{"compound": "BaSrScNbO6", "space_group": "Cm", "method": "PBEsol", "remark": "doubtful", "conduction-band effective mass [m_0]": 0.76}
{"compound": "Sr2CdCl6", "space_group": "P-31m", "system": "1.5 GPa", "method": "rVV10", "lowest zone-center optical phonon frequency (negative if imaginary) [cm-1]": -48.67}